r²SCAN+rVV10 predicts that tetragonal BiPbAsTe (P4/mmm, No. 123) has a theoretical band gap E_g of 0.00 eV.